DFT results

## interstitial H near the interface of amorphous HfO2 on monolayer WSe2, 0.4 Å into the monolayer WSe2 from interface 1, bonded to 1 O at charge +1, bonded to 1 Hf at charge -1, Fermi level at the VBM of monolayer WSe2, against H2 molecules
HISS results
remark: one site in one model; not checked against measurements
defect formation energy in charge state 0: 2.05 eV

## amorphous In-Ga-Zn oxide (In:Ga:Zn = 1:1:4), O atom (bonded to 1 Ga and 3 Zn; 3.44 Å from the defect) at an O vacancy (charge 0; the missing O was bonded to 4 Zn; nearest metals Zn at 1.7 Å, Zn at 1.9 Å, Zn at 1.9 Å, Zn at 3.0 Å and In at 3.4 Å)
r2SCAN results
remark: not checked against measurements; a learned potential made the glass; with the core hole its sign may differ
initial-state ΔBE(O 1s) vs. the O mean in the defect-free film: -0.14 eV
initial-state ΔBE(O 1s) vs. the same atom without the defect: 0.03 eV

## S impurity at the Σ7 (321)[-111] symmetric tilt grain boundary of face-centered cubic Cu, area per solute atom of 0.96 nm²
r2SCAN results
remark: not checked against measurements
free-surface segregation energy, ΔE_seg^FS, relative to substitutional solute in bulk Cu, with the solute where cleavage leaves it (negative = segregation favored): -2.56 eV

## gaseous MoCp(allyl)(CO)2, name: (allyl)dicarbonyl(cyclopentadienyl)molybdenum
binary-encounter-Bethe (BEB) theory on Hartree-Fock orbitals with an ωB97M-V threshold results
remark: not checked against measurements; Hartree-Fock's electronic state may differ from DFT's
maximum total electron-impact ionization cross section: 28.1 Å²
E(σ_max) for electron-impact ionization: 78 eV

## InGaZnO4 (space group P2/m), Al on Ga's site, with its cations ordered, in its lowest form at each charge
HSE06 results
remark: not checked against measurements
relaxation volume in charge state 0: -3.6 Å3
formation energy sensitivity to equibiaxial tensile strain in the (001) plane for the defect with charge 0, ∂E_form/∂ε: 20 meV/%
strain derivative of the defect formation energy under uniaxial tension along [100], charge state 0: 5 meV/%

## hydroxylated (101) face of α-cristobalite SiO2 with 4.9 OH nm⁻² present as single silanols, band of the antisymmetric N-C stretch of CH3 bonded to N (mixed with the rock of CH3 bonded to N; bend of OH bonded to Si; the lower in wavenumber of 2 such; one mode per cell) at the reacting site after the step O-H* + HfCp(NMe2)3 → O-Hf(C5H5)(NMe2)2* + HNMe2, 1.6 nm² supercell
PBEsol results
remark: such values missed their lab check in r2SCAN+rVV10; the product may have lower forms
harmonic vibrational frequency: 1130 cm-1

## reaction HBr* → Br* + H* on Mo/N-terminated β-Mo2N(001)
optB88-vdW//rev-vdW-DF2 results
remark: the same calculation in rev-vdW-DF2 missed its lab check; the saddle is mainly another motion than the bond's breaking
Ea from the adsorbed reactant: 0.03 eV
Ea,app (from the gas-phase reactant): -0.55 eV

## CH2CH2CCCHCHC adsorbed on Ir(211)
r2SCAN+rVV10//rev-vdW-DF2 results
remark: the same calculation in rev-vdW-DF2 missed its lab check
energy of formation from CH4(g) and H2(g): 6.17 eV

## cubic ordered InAs0.25P0.75 (space group P-43m), interstitial W, atomically ordered alloy, growth limit most favourable to defect formation, tungsten chemical potential of -0.17 eV measured from the element
r2SCAN+rVV10 with HSE06 band edges results
remark: a lower state may be missing; an unsure finite-size correction; not checked against measurements
formation energy in the +4 charge state with the Fermi level at the valence band maximum: 3.19 eV

## Ag cluster with 5 atoms on θ-TaN(0001), the next N sites being fully occupied by NH, lowest-energy isomer identified, without surface reaction
PBEsol results
remark: the same calculation in r2SCAN+rVV10 missed its lab check; a larger cell may hold a lower, longer shape; an idealized termination
island binding energy per atom with respect to well-separated adatoms (> 0 if bound): 1.21 eV
ΔE for detaching one adatom to infinite separation on the surface: 1.68 eV
formation energy per atom with respect to bulk metal: 1.37 eV
average binding energy per atom of the supported cluster, free-atom reference (positive = bound): 1.71 eV
energy to split into supported clusters of 3 and 2 atoms: 1.38 eV

## clean (110) surface of molybdenum, bis(ethylcyclopentadienyl)ruthenium adsorbed on a full inhibitor layer of pyridine (bound by pyridine → C5H4N* + ½ H2; 4.6 per nm²), less one molecule per cell,, 1.54 nm² surface unit cell
r2SCAN+rVV10 results
remark: not checked against measurements
ΔE_ads for the molecularly adsorbed state (negative = stable): -0.86 eV

## gaseous LaH2(OH), name: dihydrido(hydroxo)lanthanum
r2SCAN-D4//ωB97X-D3(BJ) results
remark: not checked against measurements
vertical IE: 8.16 eV
AIE (cation rearranges): 6.04 eV
EA_v: 0.64 eV
AEA: 0.70 eV
VDE (anion): 0.78 eV

## Cl2 adsorbed on TiN(111), with a full layer of O in the places of the next N, coverage 1.08 per nm², intact
rev-vdW-DF2 results
remark: not checked against measurements; an idealized termination; at best metastable, as a reacted form is lower in r2SCAN+rVV10
ΔE_ads (negative means binding): -0.20 eV

## conversion of H2O and Si(OH)(OSiH3)(NHSiH3)2 to SiH3(OH) and Si(OH)2(NHSiH3)2 in an aqueous medium, solutes in molecular (undissociated) form, 1 M in pure water, implicit solvation only
PBE0-D3(BJ)/SMD//B3LYP-D4 results
remark: checked against only a few measurements
ΔG_rxn at 25 °C: 9.7 kJ mol⁻¹

## pristine cobalt (0001) substrate, surface Co atom (bonded to 2 H and 9 Co; 0.1 Å above the adsorbate-free surface's top heavy atom; one of 2 alike) beside reacted H2 (split into 2 × H (on Co)), coverage 1.19 × 10¹⁴ cm⁻²
r2SCAN+rVV10 results
remark: other products may be lower
bonded Co–H distance: 1.79 Å
shortest Co-Co bond distance: 2.44 Å
longest Co–Co bond: 2.52 Å

## In_Al at the 180° (10-10) domain wall in wurtzite AlN, IDB* zigzag inversion boundary, net charge 0 on the defect, defect density on the wall 1 per 93 Å², wall moving as a whole flat front
PBEsol on r2SCAN+rVV10 geometries results
remark: not checked against measurements
ΔE‡ of the domain-wall step through the defect, easier direction: 3.070 eV
activation energy of the single wall step that crosses the defect, taken in the harder direction: 3.149 eV
Ea for domain-wall motion past the defect (overall, easy direction): 3.220 eV
overall activation energy for the domain wall to cross the defect, harder direction: 3.222 eV
barrier to domain-wall motion in the defect-free reference, same wall area: 2.868 eV

## gaseous In(tBu)3, name: tris(tert-butyl)indium
ωB97X-D3(BJ) results
indium–carbon distance (centre to ligand): 2.185 Å
C–In–C angle: 120 deg

## m-HfO2, interstitial Ar
r2SCAN with HSE06 band edges results
remark: the carriers may be the host's own; a lower state may be missing; the host's gap may be too narrow; the carriers probably lie mostly on the host's atoms
(2+/0) transition level above the valence band: 1.51 eV
(2+/0) transition level below the conduction band: 4.17 eV
acceptor ionization energy (0/1-): 5.29 eV
(0/1-) acceptor level below the conduction band: 0.40 eV

## α-Al2O3 (0001) (hydroxylated, bridging OH: 15.3 nm⁻²), Zr atom (in C6H18N3Zr; bonded to 3 N, and to 3 O of the surface) of the adsorbed product of the step O-H* + Zr(NMe2)4 → O-Zr(NMe2)3* + HNMe2, coverage 0.73 × 10¹⁴ cm⁻²
r2SCAN ΔSCF on r2SCAN+rVV10 geometries results
remark: its lab check passed, but had no case like this; its calibration, in a metal, may not carry over; the product may have lower forms; less sure for a transition metal in a compound
Zr 3d5/2 BE (vs. E_vac of the adsorbate-free surface, one-point calibration to experiment): 184.56 eV

## zinc-blende SiGe (space group F-43m), vacancy of Si, an ordered alloy, net spin 3 μB at charge -1 and 2 μB at charge -2
HSE06 results
remark: the spin is unsure; from an extrapolated curve; such barriers missed their lab check, and real ones can be far lower
classical h⁺ capture barrier (CCD curve crossing, q_initial = -2): 0.68 eV

## gaseous Ti(C11H20N3)(iPr-guan)(NMe2)2 (C11H20N3 has SMILES CC(C)(C)n1ccn(C(C)(C)C)c1=[N-]), from the crystal with space group P212121, 4 formula units per primitive cell
rev-vdW-DF2 results
total dipole moment μ_tot: 4.52 D
average length of the Ti–N bonds: 2.030 Å

## fluorinated anatase TiO2(101), with 10.3 F per nm², reaction TiCl3* + F* → Ti vacancy + TiFCl3(g) at a top Ti atom (originally bonded to 4 O and 2 F), 1.16 nm² cell
ωB97M-V//r2SCAN+rVV10 results
remark: not checked against measurements; a state may be metastable
energy to desorb the etch product: 2.19 eV

## germanium (100) surface, initially bare with p(2×2) buckled dimers, after adsorption of 4.7 × 10¹⁴ HF molecules/cm², surface unit cell of 1.28 nm²
r2SCAN+rVV10 results
remark: a rebuilt layer, which a real surface needn't reach; from a provisional projection
bond-averaged F-Ge ICOHP for added F atoms with Ge coordination number 2: -3.42 eV
ICOBI bond index of the F–Ge bonds, averaged over added F with Ge coordination number 2: 0.31

## the gas-phase dissociative electron attachment e⁻ + SiHClI → SiClI⁻ + H
r2SCAN-D4//ωB97X-D3(BJ) results
remark: not checked against measurements
minimum energy thermochemically required for the reaction at 0 K: 0.59 eV